bismuth antimonide (BiSb) in P2/m, No. 10, (001) facet, slab thickness = 6.4 Å; DFT-PBEsol; ⟨d_NN⟩ 2.896 Å; vertical distance between the film's topmost and bottommost nuclei 2.961 Å; minimum interatomic distance 2.816 Å
PdTe2 in P-3m1, (10-10) surface, 17.7 Å film; DFT-PBE; ⟨d_NN⟩ 2.693 Å; vertical distance between the film's topmost and bottommost nuclei 16.52 Å; minimum interatomic distance 2.682 Å